Computed values

Crystal  Space group  Case  Method  Remark  Direct non-radiative multiphonon capture cross-section for electrons at 150 K, defect initially in charge state +2 [cm²]
InGaZnO4  P2/m  vacancy of O, with its cations ordered, on the O site with 1 Ga + 3 In neighbours at a mean 2.15 Å, net spin 0 μB at charge +2 and 1 μB at charge +1, in a metastable form at charge +1  HSE06 + one-dimensional multiphonon theory  one charge is never the lowest (negative U); from an extrapolated curve; such values missed their lab check badly, and real capture can be far faster  5.1e-14